Calculations on YGaN2 (P2/m) with DFT (r2SCAN) yield an E_form of -0.9 eV atom⁻¹.
Calculations on Mg2AgInSe4 (I-42m) (at p = 3 GPa) with DFT (r2SCAN) yield a static εr of 8.
With hybrid DFT (HSE06), we obtain for Sc2CuGa3 (P3m1) a volume of 17 Å^3/atom.
With r²SCAN+rVV10, we obtain for TiZr3S5Se3 (P3m1) a B0 of 36 GPa.
With hybrid DFT (HSE06), we obtain for Cd4S3Te (Cm) (-1% uniaxial strain along [100]) a theoretical smallest direct gap of 1.326 eV, a total energy per atom referenced to zero strain of 0.412 meV/atom and a uniaxial stress (tension positive) of -0.475 GPa.
With PET-MAD-S 1.6 (machine-learned potential), we obtain for LaCu2Al (R-3m) a G_VRH of 34.74 GPa, an isotropic Young's modulus in the Voigt–Reuss–Hill (VRH) scheme of 92.05 GPa, an elastic modulus C11 of 146.2 GPa, an elastic modulus C12 of 58.20 GPa, an elastic modulus C13 of 62.07 GPa and an elastic modulus C33 of 130.7 GPa.
Calculations on GaAlP2 (P-4m2) (at 1.5 GPa) with TM yield a volume of 20 Å^3/atom.
With hybrid DFT (HSE06), we obtain for MoVSe4 (P-6m2) a maximum local spin moment of 1.252 μB.
Calculations on Pt5InSi (P4/mmm) with hybrid DFT (HSE06) yield an electronic DOS in a window of about ±0.2 eV centered on the Fermi energy of 0.334 states/eV per atom.
Calculations on 2H-chromium disulfide (strained +5.4% in shear between [11-20] and [0001]) with PBEsol+DMFT yield a largest persistent d-electron local moment in the paramagnet of 0.054 μB and a maximum instantaneous local moment of a d shell of 1.889 μB.
Calculations on HgIn4Bi4Se (R3m) with DFT-PBEsol yield a theoretical bandgap energy of 0.0 eV.
With DFT-PBEsol, we obtain for HfNbC2 (Pmmn) a resistivity ρ at 300 K of 22 μΩ-cm.
Calculations on Ti2As (P-62m) with rev-vdW-DF2 yield a volume of 16 Å^3/atom.
Calculations on Be2ZnCdS4 (Pc) with DFT (r2SCAN) yield a volume of 18 Å^3/atom.
With AM05+SOC, we obtain for Mg4AuIn (I422) an electronic DOS in a window of about ±0.2 eV centered on the Fermi energy of 0.367 states/eV per atom.
With rMGGAC, we obtain for HgIn2Se2Te2 (C2) a conduction-band effective mass of 0.18 m₀.